Computed values

zinc-blende SiGe (F-43m), Co on Si's site, an ordered alloy, charge -2, spin 3/2, about Td symmetry, nucleus: Ge with 1 Co at 2.36 Å and 3 Si at 2.39 Å, 2.36 Å from the atom with the most spin, mean of 4 alike
functional: r2SCAN on HSE06 geometries
remark: the isotropic part lacks core polarization
a_iso(⁷³Ge): -9.23 MHz
anisotropic ⁷³Ge hyperfine coupling constant b (A∥ = a + 2b): -0.63 MHz

tetragonal GeO2, Fe dopant on a Ge site (Fe(Ge)), charge +1, spin 3/2, about D2h symmetry, nucleus: Ge with 6 O at 1.87 to 1.97 Å, 3.47 Å from the atom with the most spin, mean of 4 alike
functional: DFT-HSE06
remark: the isotropic part lacks core polarization
a_iso(⁷³Ge): -0.74 MHz
anisotropic ⁷³Ge hyperfine coupling constant b (A∥ = a + 2b): -0.08 MHz

wurtzite AlN (#186), Ge–Li complex (Ge(Al)–Li(Al)), charge +1, spin 1, about C1 symmetry, nucleus: Ge with 4 N at 1.82 to 1.89 Å, part of the defect, 5.01 Å from the atom with the most spin
functional: r2SCAN on HSE06 geometries
remark: the ground state is unsure; the isotropic part lacks core polarization
a_iso(⁷³Ge): 0.52 MHz
anisotropic ⁷³Ge hyperfine coupling constant b (A∥ = a + 2b): -0.04 MHz

diamond-cubic Ge (Fd-3m), Nb on Ge's site, at the measured lattice, charge -1, spin 1, about Td symmetry, nucleus: Ge with 4 Ge at 2.44 to 2.45 Å, 4.04 Å from the atom with the most spin, mean of 12 alike
functional: PBEsol on HSE06 geometries
remark: the isotropic part lacks core polarization
a_iso(⁷³Ge): -10.9 MHz
anisotropic ⁷³Ge hyperfine coupling constant b (A∥ = a + 2b): -0.25 MHz

sapphire (Al2O3), C–Ge complex (C(Al)–Ge(Al)), charge +1, spin 1/2, about C3 symmetry, nucleus: Ge with 6 O at 1.85 to 1.93 Å, part of the defect, 3.6 Å from the atom with the most spin
functional: DFT-HSE06
remark: the isotropic part lacks core polarization
a_iso(⁷³Ge): -0.47 MHz
anisotropic ⁷³Ge hyperfine coupling constant b (A∥ = a + 2b): -0.04 MHz

alpha-quartz SiO2 (P3221), Ge on Si's site next to interstitial Li, charge 0, spin 1/2, about C1 symmetry, nucleus: Ge with 4 O at 1.78 to 2.01 Å, part of the defect and with the most spin
functional: PBEsol on HSE06 geometries
remark: this charge is never the stable one; the isotropic part lacks core polarization
a_iso(⁷³Ge): -780 MHz
anisotropic ⁷³Ge hyperfine coupling constant b (A∥ = a + 2b): -10.5 MHz

cubic Y2O3 (#206), Ge–Ge complex (Ge(Y)–Ge(Y)), charge +1, spin 1/2, on the Y site with 6 O at a mean 2.28 Å and the Y site with 6 O at a mean 2.28 Å, about C1 symmetry, nucleus: Ge with 3 O at 1.82 to 1.89 Å, part of the defect and with the most spin
functional: DFT-HSE06
remark: this charge is never the stable one; the isotropic part lacks core polarization
a_iso(⁷³Ge): -797 MHz
anisotropic ⁷³Ge hyperfine coupling constant b (A∥ = a + 2b): -16.9 MHz

monoclinic ZrO2, Ge–vacancy complex (Ge(Zr)–V(O)), charge -1, spin 1/2, on the O site with 3 Zr at a mean 2.09 Å, about C1 symmetry, nucleus: Ge with 2 O at 1.88 to 1.93 Å, part of the defect and with the most spin
functional: DFT-HSE06
remark: the isotropic part lacks core polarization
a_iso(⁷³Ge): -254 MHz
anisotropic ⁷³Ge hyperfine coupling constant b (A∥ = a + 2b): -23.3 MHz

β-Si3N4, B–Ge complex (B(Si)–Ge(Si)), charge 0, spin 1/2, about Cs symmetry, nucleus: Ge with 4 N at 1.81 to 1.89 Å, part of the defect, 1.89 Å from the atom with the most spin
functional: DD-PBE0 on HSE06 geometries
remark: the isotropic part lacks core polarization
a_iso(⁷³Ge): 14.7 MHz
anisotropic ⁷³Ge hyperfine coupling constant b (A∥ = a + 2b): 0.61 MHz

4H-SiC, B–Ge complex (B(Si)–Ge(Si)), 4H polytype, charge 0, spin 1/2, on the hexagonal site of Si and the hexagonal site of Si, about C1 symmetry, nucleus: Ge with 4 C at 1.96 to 1.98 Å, part of the defect, 3.66 Å from the atom with the most spin
functional: DFT-HSE06
remark: the isotropic part lacks core polarization
a_iso(⁷³Ge): 0.83 MHz
anisotropic ⁷³Ge hyperfine coupling constant b (A∥ = a + 2b): -0.07 MHz

C (#227), Ge–C complex (Ge(C)–C(i)), charge -1, spin 1/2, about Cs symmetry, nucleus: Ge with 5 C at 1.80 to 2.08 Å, part of the defect, 2.43 Å from the atom with the most spin
functional: PBEsol on HSE06 geometries
remark: the isotropic part lacks core polarization
a_iso(⁷³Ge): -0.31 MHz
anisotropic ⁷³Ge hyperfine coupling constant b (A∥ = a + 2b): -0.10 MHz

bixbyite In2O3 (#206), Ge–Mg complex (Ge(In)–Mg(In)), charge +1, spin 1/2, on the In site with 6 O at a mean 2.18 Å and the In site with 6 O at a mean 2.19 Å, about C1 symmetry, nucleus: Ge with 6 O at 1.91 to 1.98 Å, part of the defect, 5.12 Å from the atom with the most spin
functional: DD-PBE0 on HSE06 geometries
remark: a lower, rearranged state exists; the isotropic part lacks core polarization
a_iso(⁷³Ge): 0.21 MHz
anisotropic ⁷³Ge hyperfine coupling constant b (A∥ = a + 2b): -0.02 MHz